Computed values

1. otherwise adsorbate-free Ge(001)-(2×1), reaction SnH2* → SnH* + H* (decomposition of an adsorbed fragment; the group's H moves to a surface Ge atom that is bonded to its site) bridging neighbouring atoms of two dimers in one row (Ge and Ge), cell cross-section 2.56 nm² parallel to the surface: r2SCAN+rVV10 (remark: the surface rearranged as it relaxed) ΔZPE‡ -0.06 eV